First-principles data

Formula & Space group & System & Functional & Remark & Result \\
\hline
CHf$_{3}$N$_{2}$Nb & Imm2, No. 44 & - & r²SCAN & - & lattice constant a 4.445 Å; lattice constant b 4.558 Å; lattice constant c 9.121 Å; density 12.01 g/cm³; mean distance to the nearest neighbour 2.205 Å; shortest distance between two atoms 2.147 Å \\
GeSi7 & Pmma & neutral Ge-on-Si antisite (site 2 of 5), 32-atom cell, Si-rich & LDA & doubtful: it includes the strain energy of another functional's geometry & defect formation energy -0.05 eV \\